Computed values

HSE06 predicts that Ni2AgZnF8 [Cmmm] (remark: not the ground state) has an electronic density of states near the Fermi level (within about 0.4 eV) of 0.000 states/eV per atom and a maximum local spin moment of 1.782 μB.

r2SCAN-L gives N substituting for C in Zr3V3C [Fd-3m] (1 in 4) an electronic density of states near the Fermi level (within about 0.4 eV) of 1.279 states/eV per atom.

r2SCAN+rVV10 predicts that Cr substituting for Al in Ti3AlC [R-3m] (1 in 7) has an electronic density of states near the Fermi level (within about 0.4 eV) of 0.586 states/eV per atom.

HSE06 predicts that a neutral Al vacancy (14-fold site) in Rh2NiAl3 [P4/mmm] (24-atom cell) has an electronic density of states near the Fermi level (within about 0.4 eV) of 0.217 states/eV per atom.

r2SCAN gives a neutral vacancy on the Bi sublattice in Ca5Bi3O12 [P-62m] (40-atom supercell) an electronic density of states near the Fermi level (within about 0.4 eV) of 0.265 states/eV per atom.

r2SCAN predicts that ScNi2Zn [P4/mmm] has an electronic density of states near the Fermi level (within about 0.4 eV) of 0.416 states/eV per atom.

r2SCAN+rVV10 gives Pd2Ge3 [Pnma] an electronic density of states near the Fermi level (within about 0.4 eV) of 0.227 states/eV per atom.

SOGGA11 predicts that Hf3Te2 [I4/mmm] has an electronic density of states near the Fermi level (within about 0.4 eV) of 0.560 states/eV per atom.

PBEsol predicts that a neutral vacancy on the As sublattice in Ag2SnAsSe4 [P1] (32-atom supercell) has an electronic density of states near the Fermi level (within about 0.4 eV) of 0.387 states/eV per atom.

r2SCAN+D3(BJ)-ATM+SOC predicts that a neutral vacancy on the Si sublattice (5-fold site) in Ca2Pt7GaSi3 [I-4m2] (26-atom supercell) has an electronic density of states near the Fermi level (within about 0.4 eV) of 0.390 states/eV per atom.

r2SCAN+D3(BJ) predicts that V substituting for Ta in 1T-TaS2 [P-3m1] (1 in 9) has an electronic density of states near the Fermi level (within about 0.4 eV) of 0.380 states/eV per atom, a spin polarization P close to the Fermi level of -0.41 %, a cell spin magnetic moment of 2.156 μB and a maximum local spin moment of 1.878 μB.

LDA gives MgYAu4Al2 [R-3m] an electronic density of states near the Fermi level (within about 0.4 eV) of 0.377 states/eV per atom.